r²SCAN + spin-orbit coupling gives tetragonal YNi$_2$Ge$_2$ (I4/mmm, No. 139) (r2SCAN structure) a ρ₀λ product along a (constant mean free path approximation) of 12.4 ×10⁻¹⁶ Ω m², a product of bulk resistivity and electron mean free path for current along c, with constant mean free path of 9.49 ×10⁻¹⁶ Ω m² and a ρλ (constant λ, from direction-averaged σ) of 11.2 ×10⁻¹⁶ Ω m².
HSE06 gives eta-phase (Nb$_3$Ni$_2$Si) (r2SCAN structure) a ρ₀λ product (constant mean free path approximation) of 33.4 ×10⁻¹⁶ Ω m².